We ran BEEF-vdW, on RPBE's structures on the (100) Ni₃IrAs₃Se₅ surface (P1) (slab: large) and found that its H adsorption energy (BEEF-vdW) is -0.39 eV, its S adsorption energy (BEEF-vdW) is 0.01 eV and its BEEF-vdW adsorption energy difference (H minus S) is -0.41 eV.
We ran BEEF-vdW, on RPBE's structures on the (112) Pd₅GaAs surface (P4/mmm) (slab: large) and found that its H adsorption energy (BEEF-vdW) is -0.37 eV, its O adsorption energy (BEEF-vdW) is 0.95 eV and its BEEF-vdW adsorption energy difference (H minus O) is -1.32 eV.
When the (100) PtSbTe surface (P2₁3) (slab: large) is calculated with BEEF-vdW, on RPBE's structures, the H adsorption energy (BEEF-vdW) is -0.06 eV, the ΔE_CO* (BEEF-vdW) is -0.41 eV and the BEEF-vdW adsorption energy difference E_ads(H) − E_ads(CO) is 0.35 eV.
When the (001) Ti₂BiN surface (Pmmn) (slab: large) is calculated with BEEF-vdW, on RPBE's structures, the H adsorption energy (BEEF-vdW) is 0.57 eV.